DFT results

rhombohedral Ca₄TiSn₃O₁₂ in R3c, no. 161; r²SCAN; energy of formation -2.70 eV per atom
B2O3 in Pbcn, (120) surface; r²SCAN; surface energy 0.59 J/m² [expt.: B2O3 (phase not stated): mean surface energy 0.096 J/m² (solid)]
Ga4Hf3O12 in C2/m; r²SCAN; shear modulus 78 GPa; Young's modulus 205 GPa
rhombohedral YAl₃C₃ in R3m, no. 160, neutral Va_Al center, Al-rich; r²SCAN; defect formation energy 5.47 eV
monoclinic TiRe₂FeAl₂ (010) surface in C2/m, no. 12; r²SCAN; work function 4.51 eV
orthorhombic LiMg₂InTe₄ (120) surface in Pmn2₁, no. 31; r2SCAN+rVV10; surface energy 0.42 J/m²
orthorhombic Be₉Zn₃As₄Te₆ (041) surface in C222, no. 21; r²SCAN; surface energy 0.52 J/m²
tetragonal AgMg₁₅O₁₆ in I4/mmm, no. 139; r²SCAN; shear modulus 105 GPa; Young's modulus 260 GPa